DFT results

| Crystal | Space group | System | Functional | Remark | Result |
|---|---|---|---|---|---|
| ScPtP | P6̄m2, no. 187 | - | PBEsol | without LO-TO splitting | highest Γ-point phonon frequency 355 cm-1 |
| K₃SH | Pm3̄m, no. 221 | - | SCAN+rVV10 | - | ΔH_f -0.84 eV/atom |
| YCuMnGe₂ | I4̄m2, no. 119 | -0.75% uniaxial strain along [110] | r2SCAN | - | density of states N(E) averaged over approximately E_F ± 0.2 eV 0.394 states/eV per atom; spin polarization near E_F -37.15 %; maximum local spin moment 3.646 μ_B; strain-induced change in total energy 0.427 meV/atom; uniaxial stress (tension positive) -1.025 GPa |
| In3GaP3Sb | R3m | +3% uniaxial strain along [1-100], other dimensions held | PBEsol | - | wavenumber of the lowest-lying optical phonon at the Brillouin zone centre (negative if imaginary) 38.10 cm-1 |
| Mg2PtGaO6 | R3 | - | LDA | - | density of states N(E) averaged over approximately E_F ± 0.4 eV 0.422 states/eV per atom |
| Cd₂Mg₅S₇ | R3m, no. 160 | - | MACE-MPA-0+D3(BJ) (machine-learned potential) | - | Voigt–Reuss–Hill shear modulus 16.91 GPa; VRH-averaged elastic modulus E 46.34 GPa; elastic tensor component C11 89.13 GPa; elastic tensor component C12 48.53 GPa; elastic tensor component C13 41.61 GPa; elastic tensor component C33 92.83 GPa |
| Cs₂AgRhF₆ | Fm3̄m, no. 225 | - | PBEsol | - | calculated direct gap E_g,dir 1.234 eV |
| ordered Sc₀.₅In₀.₅N | Pmmn, no. 59 | - | PBEsol | - | wavenumber of the lowest-lying optical phonon at the Brillouin zone centre (negative if imaginary) 112.7 cm-1; mean high-frequency relative permittivity 9.273; direction-averaged lattice contribution to the thermal conductivity at 300 K 11.54 W/m-K; isotopically pure lattice thermal conductivity κ_pure at 300 K, averaged over x, y and z 11.54 W/m-K; long-wavelength index of refraction (isotropic average) 3.045 |
| TiW₅Sb₂ | P4̄m2, no. 115 | - | SG4 | - | ΔH_f 0.17 eV/atom |
| YAg₂Al | P6₃/mmc, no. 194 | - | r2SCAN | - | V/N 20.4 Å^3/atom |
| Ti₄CuAl₃ | P3m1, no. 156 | - | r²SCAN+SOC | - | V/N 16.1 Å^3/atom |
| Sc₂Al₂BiSb | I4mm, no. 107 | - | PBEsol | - | ΔH_f -0.48 eV/atom |
| Rh₃NiGa₂ | P3̄m1, no. 164 | +1.5% shear strain between [0001] and [11-20] | r2SCAN | without LO-TO splitting | highest Γ-point phonon frequency 244 cm-1 |
| BaPdAlGa | R3m, no. 160 | - | HSE06 | - | density of states N(E) averaged over approximately E_F ± 0.2 eV 0.657 states/eV per atom; mean Fermi velocity ⟨v_F⟩ 4.317 10⁵ m/s |
| ScHfN | P3m1, no. 156 | - | PET-OMAD-S (machine-learned potential) | - | elastic tensor component C44 66.19 GPa; Poisson's ratio (Voigt–Reuss–Hill average) 0.246 |
| Cu₂VTeS₃ | Cm, no. 8 | -0.75% biaxial strain in the (001) plane | r²SCAN+D3(BJ) | - | distance from tellurium to the furthest atom in its first coordination sphere 2.548 Å; strain component in the direction normal to (001) 0.808 % |